Simulation summary

| crystal | case | functional | remark | result |
|---|---|---|---|---|
| reaction CO* → C* + O* on Si-terminated C49-TiSi2(021) (axes a < c < b) | - | rev-vdW-DF2 | this method missed its lab check | activation barrier relative to the adsorbed reactant 0.83 eV; transition-state energy relative to the gas-phase reactant -0.29 eV |
| reaction Ir(Cp)* → Ir(cyclo[CCHCHCHCH])* + H* on Ir(211) | - | r2SCAN+rVV10//rev-vdW-DF2 | the same calculation in rev-vdW-DF2 missed its lab check | activation barrier relative to the adsorbed reactant 0.63 eV |
| loss of one H atom from adsorbed CH₂CH to the Ru(0001) surface, leaving CH₂C* and H* | - | RPBE//rev-vdW-DF2 | - | activation barrier relative to the adsorbed reactant 0.11 eV |
| B–C bond cleavage (BC* → B* + C*) on the Si termination of NiSi₂(111) | - | optB88-vdW//rev-vdW-DF2 | the same calculation in rev-vdW-DF2 missed its lab check | activation barrier relative to the adsorbed reactant 2.18 eV |
| reaction SiHOC(CH3)(CHC(CH3)(O))* → acac* + SiH* on Ni/Si-terminated NiSi(010) (axes b < a < c) | acac: acetylacetonate | rev-vdW-DF2 | this method missed its lab check | activation barrier relative to the adsorbed reactant 0.06 eV |
| reaction BBB(a) → B2(a) + B(a) on RhSi(011) in the MnP structure with Si termination (axes b < a < c) | - | optB88-vdW//rev-vdW-DF2 | the same calculation in rev-vdW-DF2 missed its lab check | activation barrier relative to the adsorbed reactant 0.90 eV |
| PH₂* → PH* + H* on the Al-terminated θ-CuAl₂(001) surface | - | rev-vdW-DF2 | this method missed its lab check | activation barrier relative to the adsorbed reactant 0.44 eV |
| the reaction H2O* → OH* + H* on Al/Ni-terminated NiAl(110) | - | RPBE//rev-vdW-DF2 | - | activation barrier relative to the adsorbed reactant 0.68 eV; transition-state energy relative to the gas-phase reactant 0.48 eV |
| the reaction CH3NH2* → CH3* + NH2* on Mo(110) | - | optB88-vdW//rev-vdW-DF2 | the same calculation in rev-vdW-DF2 missed its lab check; a lower path, on which other bonds change too, may exist; probably too high; only an estimate, as no saddle converged | activation barrier relative to the adsorbed reactant 1.49 eV; transition-state energy relative to the gas-phase reactant 0.18 eV |
| cyclo[CH(SiH)CHCHCHCH](ads) → cyclo[CH(Si)CHCHCHCH](ads) + H(ads) on the Ni-terminated (100) surface of δ-Ni₂Si, indexed with b < a < c | - | rev-vdW-DF2 | this method missed its lab check | activation barrier relative to the adsorbed reactant 0.05 eV |
| reaction Ti(N(CH3)2)2N* → Ti(N(CH3)2)2* + N* on N/Ti-terminated TiN(100) | - | optB88-vdW//rev-vdW-DF2 | the same calculation in rev-vdW-DF2 missed its lab check; the program warned about an electronic state | activation barrier relative to the adsorbed reactant 3.19 eV |
| the reaction MoNCl3* → MoNCl2* + Cl* on Mo/N-terminated β-Mo2N(001) | - | RPBE//rev-vdW-DF2 | - | activation barrier relative to the adsorbed reactant 0.18 eV |
| the reaction HfNBr2* → HfBr2* + N* on Hf/N-terminated HfN(100) | - | RPBE//rev-vdW-DF2 | the program warned about an electronic state | activation barrier relative to the adsorbed reactant 3.15 eV |
| the reaction CHC* → CH* + C* on Pt(111) | - | RPBE//rev-vdW-DF2 | - | activation barrier relative to the adsorbed reactant 0.81 eV |
| reaction Cu(CF3C(O)CC(CF3)O)(hfac)* → Cu(hfac)* + CF3C(O)CC(CF3)O* on Cu(111) | hfac: hexafluoroacetylacetonate | r2SCAN+rVV10//rev-vdW-DF2 | the same calculation in rev-vdW-DF2 missed its lab check; the saddle has no imaginary mode on a rigid slab | activation barrier relative to the adsorbed reactant 0.17 eV |
| cleavage of hydrogen from surface-bound CH₃C, with CH₂C and H both staying adsorbed, on NbSi₂(101̄2) terminated by silicon | - | r2SCAN+rVV10//rev-vdW-DF2 | the same calculation in rev-vdW-DF2 missed its lab check; the barrier may be too low, as DFT didn't follow the whole path | activation barrier relative to the adsorbed reactant 0.86 eV |
| reaction Ru(acac)3* → Ru(CH3C(O)CC(CH3)O)(acac)2* + H* on Al-terminated RuAl(100) | acac: acetylacetonate | RPBE//rev-vdW-DF2 | a much lower path may exist | activation barrier relative to the adsorbed reactant 3.02 eV; transition-state energy relative to the gas-phase reactant 2.16 eV |
| loss of one H atom from adsorbed CH₃C(O)CHC(CH₂)O to the Ni(111) surface, leaving CH₂C(O)CHC(CH₂)O* and H* | - | r2SCAN+rVV10//rev-vdW-DF2 | the same calculation in rev-vdW-DF2 missed its lab check | activation barrier relative to the adsorbed reactant 0.77 eV |
| reaction CpH* → (Cp)* + H* on Si-terminated TiSi(210) (axes b < c < a) | - | r2SCAN+rVV10//rev-vdW-DF2 | the same calculation in rev-vdW-DF2 missed its lab check; the saddle is mainly another motion than the bond's breaking | activation barrier relative to the adsorbed reactant 0.37 eV; transition-state energy relative to the gas-phase reactant -0.63 eV |
| elementary step CoCl* → Co* + Cl* on the (110) surface of CoAl with mixed Al/Co termination | - | optB88-vdW//rev-vdW-DF2 | the same calculation in rev-vdW-DF2 missed its lab check; the program warned about an electronic state | activation barrier relative to the adsorbed reactant 0.47 eV |
| reaction SiF₂I* → SiFI* + F* on Ru/Si-terminated CsCl-type RuSi(110) | - | rev-vdW-DF2 | this method missed its lab check | activation barrier relative to the adsorbed reactant 1.21 eV |
| the reaction RhO(EtCp)* → Rh(EtCp)* + O* on Rh(211) | - | RPBE//rev-vdW-DF2 | a bond is so stretched that an adsorbate may be little more than its pieces; the barrier may be far too high, as the path may not begin at the reactant's lowest pose | activation barrier relative to the adsorbed reactant 0.53 eV |
| the reaction Ti(CH3CH(CH3)O)3* → Ti(CH3CH(CH3)O)2* + CH3CH(CH3)O* on Al-terminated Al3Ti(110) | - | RPBE//rev-vdW-DF2 | - | activation barrier relative to the adsorbed reactant 1.03 eV |
| dissociation of adsorbed TaCl into adsorbed Ta and Cl on Al-terminated Al₃Ta(110) | - | RPBE//rev-vdW-DF2 | - | activation barrier relative to the adsorbed reactant 1.05 eV |